Crystal; Symmetry; System; Functional; Remark; Result
bare RuAl(110); -; "Al atom (in AlCl2; bonded to 2 Cl, and to 2 Ru of the surface) of reacted AlCl3 (split into AlCl2 (on Ru) and Cl (on Al and Ru)), coverage 1.00 per nm²"; r2SCAN ΔSCF on r2SCAN+rVV10 geometries; "not checked against measurements; other products may be lower"; "work-function-corrected Al 2p3/2 binding energy shift vs. Al with 3 bonded Cl neighbours in AlCl3 vapour (Φ of the adsorbate-free surface added) -4.55 eV; Al 2p3/2 BE shift due to initial-state effects, relative to Al with bonds to 3 Cl in AlCl3 vapor, with the adsorbate-free surface's WF added -1.45 eV; final-state (FS) term of the Al 2p3/2 CLS (ref. Al bound to 3 Cl in AlCl3 gas, adsorbate-free surface WF added) -3.10 eV"
bare TiN(100); -; "MoCl5 adsorbed on a full inhibitor layer of 1,2,4-triazole (bound by triazole → C2H2N3* + ½ H2; 5.6 per nm²), less one molecule per cell,, 1.78 nm² cell"; r2SCAN+rVV10; -; "minimum Mo(molecule)–N(inhibitor) distance 2.25 Å; precursor Mo height above the top non-hydrogen atom of the undisturbed layer 1.9 Å; net QTAIM (Bader) charge of the adsorbed species -0.19 e"
Ir(CH2CHCH2)(CO)2* → Ir(CO)2* + CH2CHCH2* on Si-terminated IrSi(011) (lattice parameters b < a < c); -; -; RPBE//rev-vdW-DF2; this method puts whole depositions too far uphill; ΔrE for separately adsorbed species -0.90 eV
Si(100)-(2×1), with one F on each dimer atom; -; etch step (*Si)2(*SiF)Si• + IF5(g) → (*Si)2(*SiF)SiF + IF4(g) (the dangling bond taking F from IF5), 1.18 nm² cell; HSE06-D3(BJ)//r2SCAN+rVV10 with a CCSD(T) cluster correction; not checked against measurements; "E_ads before reaction (negative = bound) -0.49 eV; reaction energy from the separated reactants to the separated products -1.60 eV; energy of the adsorbed products relative to the separated reactants, before desorption -2.05 eV; product desorption energy 0.45 eV"
w-AlN(0001) capacitor (Ag(111) electrodes, shorted, V = 0); -; 8-cation-layer film, fcc Ag electrodes strained to the film's lattice, monodomain, sharp interfaces; r2SCAN+rVV10; "not checked against measurements; the electrode is strained by up to 5.3%; an electrode reconstructed"; fraction of the bulk out-of-plane polarization retained at the center of the film 97 %
amorphous Si3N4 with NH2 and NH surface densities of 4.3 and 4.3 nm⁻²; -; "etch step (*N)2SiF2 + HF(g) + HF(g) → (*N)SiF3 + *NH + HF(g) (HF breaking the Si-N back bond, with a second HF as the proton's relay; once the site has reacted with 1 HF), Si site, starting coordination 2 F (1.59, 1.61 Å) + 2 N (1.73, 1.75 Å), rupture of the 1.73 Å bond, lateral cell area 1.16 nm²"; r2SCAN+rVV10; "one patch of a glass that a learned potential made; one site of one small amorphous model; the surface is metastable, as it has a lower form"; "vacuum-referenced highest occupied eigenvalue of the slab prior to the step -4.89 eV; slab LUMO energy vs. vacuum before the reaction step -0.87 eV"
amorphous HfO2 with 6.7 F per nm²; -; reaction Hf(C2H5)2* + F* + Zn(C2H5)2(g) → Hf(C2H5)3* + ZnF(C2H5)(g) at a top Hf atom (originally bonded to 5 F and 1 O), 1.19 nm² cell; ωB97M-V//r2SCAN+rVV10; "not checked against measurements; a state may be metastable; one patch of a glass that a learned potential made; the surface is metastable, as it has a lower form"; ΔE_rxn for the ligand-uptake step 1.51 eV
low-density a-InGaZnO4 (ρ = 4.75 g/cm³); -; "O atom (bonded to 1 Ga and 2 Zn; 3.41 Å from the defect) at interstitial H (charge +1; as a hydroxyl; nearest metals Ga at 2.5 Å, Ga at 2.7 Å, In at 2.8 Å, Ga at 3.3 Å and Ga at 3.9 Å)"; DFT (r2SCAN); "not checked against measurements; a learned potential made the glass; includes a lasting rearrangement of the glass; without the cell's charged background, about 0.2 eV higher per unit of positive charge; with the core hole its sign may differ"; "O 1s XPS binding energy shift (initial-state approximation) referenced to the mean of all O sites in the defect-free film -0.12 eV; initial-state O 1s core-level shift (CLS) from the same atom's binding energy in the pristine structure -0.19 eV"
beta-Ga2O3; C2/m; Si on Ga's site next to a vacancy of Ga, charge -1, spin 1/2, on the Ga site with 4 O at a mean 1.84 Å and the Ga site with 4 O at a mean 1.84 Å, about Cs symmetry, nucleus: Ga with 4 O at 1.84 Å, 4.24 Å from the atom with the most spin; DD-PBE0 on HSE06 geometries; this charge is never the stable one; "⁶⁹Ga quadrupole coupling constant 18.1 MHz; integrated spin magnetization in the atom's Voronoi volume 0.004 electrons"
amorphous mixed oxide of indium, gallium and zinc in the atomic proportions 3:1:2; -; "H atom (neighbours Zn at 1.62 Å (which has 3 O), Zn at 1.84 Å (4 O); nearest O at 2.38 and 2.72 Å) at an O vacancy holding two H (charge 0; as two H on metals; the missing O was bonded to 2 In, 1 Ga and 1 Zn; nearest metals In at 2.1 Å, In at 2.1 Å, Ga at 2.3 Å, Zn at 2.8 Å and Ga at 3.3 Å)"; LAK on r2SCAN geometries; "such values missed their lab check, which had only other elements; a learned potential made the glass; includes a lasting rearrangement of the glass"; "²H quadrupolar coupling constant (C_Q) 0.055 MHz; quadrupolar asymmetry 0.37"
amorphous mixed oxide of indium, gallium and zinc in the atomic proportions 2:1:1; -; "O vacancy (charge +1; the missing O was bonded to 3 In and 1 Zn; nearest metals In at 2.1 Å, Zn at 2.2 Å, In at 2.3 Å, In at 2.5 Å and Ga at 3.3 Å)"; HSE06 on r2SCAN geometries; "not checked against measurements; a learned potential made the glass; it may ionize in a larger cell; this form is never the stable one in HSE06"; "standard deviation σ of the entire In, Ga and H hyperfine pattern in ESR 228.5 mT; standard deviation of the full EPR spectrum due to In, Ga and H hyperfine splittings excluding the largest-contributing nucleus 148.6 mT; spin participation ratio (as a fraction of a cell of about 170 atoms) 0.092"
single N-for-O substitution in an amorphous oxide with cation composition In:Ga:Zn = 3:1:1; -; O site with d(O–Zn) = 2.07 Å and d(O–In) = 2.12, 2.16, 2.22 Å in the defect-free cell; HISS; "a learned potential made the glass; not checked against measurements, and a related check on crystals missed; a single hole may be bound too weakly; one site in one model"; "donor level (+1/0) below Ec 1.05 eV; acceptor level (0/-1) below Ec 1.52 eV; donor level (+1/0) above Ev 2.18 eV; acceptor level (0/-1) above Ev 1.71 eV"
SiH3Br_ads → SiH2Br_ads + H_ads on silicon-terminated tetragonal WSi2(112); -; -; RPBE//rev-vdW-DF2; -; ETS − E(gas-phase reactant) 0.67 eV
substitutional Y on the Hf site with a paired O vacancy at the 180° domain boundary on the (010) plane in polar Pca2₁ Hf0.5Zr0.5O2; -; tetragonal pattern preserved, polar layers aligned, layered cation ordering along c, charge state +1, defect at (0, 0, 0) and (0.25, -0.25, -0.25) in the nonpolar parent cell, 3-fold coordinated O site, one defect per 53 Å² of wall area; r2SCAN+rVV10; "not checked against measurements; uncorrected for its images' field, which can attract the wall; the defect changes its form as the wall passes"; absolute difference in defect energy between the two domains 0.067 eV
the gas-phase reaction HfI4 + Si(OOH)(OSiH3)3 → Hf(OOSi(OSiH3)3)I3 + HI; -; "second reactant: a molecular model of a hydroperoxide; surface modeled: silica"; PBE0-D3(BJ)//ωB97X-D3(BJ); "not checked against measurements; the new group bends back onto the metal, which a surface may not allow"; ΔH_rxn at 298 K -37.5 kJ mol⁻¹
single Ti adatom on clean GaN(10-10); -; -; transition-state theory on rev-vdW-DF2 with r2SCAN+rVV10's prefactor; "the same calculation in r2SCAN+rVV10 missed its lab check on barriers; the adatom is metastable, as it's lower once it enters or rearranges the surface; assumes that the spin changes freely along the path"; "per-path rate constant for hopping in the lowest-barrier direction at 25 °C 8.6e-05 s⁻¹; per-path rate constant for hopping in the lowest-barrier direction at 100 °C 0.22 s⁻¹; per-path rate constant for hopping in the lowest-barrier direction at 250 °C 1700 s⁻¹; per-path rate constant for hopping in the lowest-barrier direction at 400 °C 250000 s⁻¹"
a-Al2O3/ZnO(11-20); -; model's 26 Al atoms bonded to four O in the amorphous Al2O3 in a stack; PBEsol on HSE06 geometries; "atoms' shifts narrowly missed their lab check; one small model of the interface; the frozen core made Al's shifts 12% off in test molecules"; "⟨ΔEB⟩ of Al 2p (initial state, zero at the mean line inside the amorphous Al2O3) -0.02 eV; minimum initial-state ΔBE(Al 2p) vs. mean line in the a-Al2O3 interior -0.85 eV; max. initial-state Al 2p BE shift (vs. mean BE inside the a-Al2O3) 0.60 eV"
overlayer of CH3O on Si-terminated Mo3Si(110); -; in-plane cell area 1.35 nm²; optB88-vdW//rev-vdW-DF2; not checked against measurements; "ΔEf per adsorbate at θ = 0.7 nm⁻² (ref. CH4(g), H2O(g), H2(g)) 0.10 eV; ΔEf per adsorbate at θ = 3.0 nm⁻² (ref. CH4(g), H2O(g), H2(g)) 0.12 eV; ΔEf per adsorbate at θ = 5.9 nm⁻² (ref. CH4(g), H2O(g), H2(g)) 0.09 eV; ΔEf per adsorbate at θ = 7.4 nm⁻² (ref. CH4(g), H2O(g), H2(g)) 0.11 eV; ΔEf per adsorbate at θ = 8.9 nm⁻² (ref. CH4(g), H2O(g), H2(g)) 0.23 eV; ΔEf per adsorbate at θ = 9.6 nm⁻² (ref. CH4(g), H2O(g), H2(g)) 0.34 eV"
amorphous mixed oxide of indium, gallium and zinc in the atomic proportions 2:1:2; -; "O atom (bonded to 2 In, 1 Ga and 1 Zn; 2.85 Å from the defect) at an O vacancy holding one H (charge +1; as H on metal; the missing O was bonded to 2 Ga and 1 Zn; nearest metals Ga at 1.8 Å, Zn at 2.1 Å, Ga at 2.3 Å, Zn at 2.9 Å and In at 3.2 Å)"; HSE06 on r2SCAN geometries; "such values missed their lab check; a learned potential made the glass"; electric quadrupole coupling constant C_Q of the O-17 nucleus 3.64 MHz
clean W(110) surface; -; "reaction HfCp2Me2 → Hf(C5H5)2Me* + Me* (HfCp2Me2 = bis(cyclopentadienyl)dimethylhafnium) at a full inhibitor layer of aniline (bound by aniline → C6H6N* + ½ H2; 2.0 per nm²), less one molecule per cell,, 10 Pa gas pressure, 1.48 nm² cell"; transition-state theory on optB88-vdW//r2SCAN+rVV10; "not checked against measurements; the product can fall back, so it assumes a further step that takes 1 s; with estimated vibrations"; "log10 of the net rate per site in s⁻¹ at 150 °C, ignoring competing reactions -8.8; log10 of the net rate per site in s⁻¹ at 250 °C, ignoring competing reactions -8.2; log10 of the net rate per site in s⁻¹ at 350 °C, ignoring competing reactions -9.5"
gaseous SiBr(OMe)2⁺; -; singlet, cation of: bromodimethoxosilicon; ωB97X-D3(BJ); -; ZPE correction 2.409 eV
isolated neutral Cr–Mo atom pair; -; lowest-energy state found, classical scattering from the repulsive branch, as a function of c.m. collision energy; scalar-relativistic MP2; "not checked against measurements; less sure, as one determinant describes the pair poorly; far from CCSD(T), as second order isn't enough"; "momentum-transport cross section for collisions at 100 eV 3.46 Å²; momentum-transport cross section for collisions at 300 eV 2.31 Å²; momentum-transport cross section for collisions at 1000 eV 1.34 Å²; momentum-transport cross section for collisions at 3000 eV 0.693 Å²"
the reaction CH3COH* → CH2COH* + H* on Rh(111); -; -; optB88-vdW//rev-vdW-DF2; not checked against measurements; ΔrE for separately adsorbed species -0.02 eV
Ga(NEt2)3 adsorbed on α-cristobalite SiO2(101) with 4.9 single silanols per nm²; -; coverage 0.61 per nm², reacted: GaC12H31N3 (with H from the surface, on O); r2SCAN+rVV10; "this method missed its lab check; counts from the monomer, though the vapour can be largely dimers; other products may be lower"; energy of reactive adsorption from the gas phase, negative for exothermic adsorption -2.74 eV